Task: estimate the r2SCAN+rVV10 result for a free-standing (100) film of 6 cation layers cut from polar orthorhombic (Pca21) ZrO2 (polar axis c, 1×2 cell, bare, doped with 1 Sn for Zr per 51 Å² cell, dopants in the second cation layer) (remark: this method missed its lab check; the doped film is only metastable with the dopants in the middle).
Answer: segregation energy from the film's middle (negative if favorable) -0.068 eV per Sn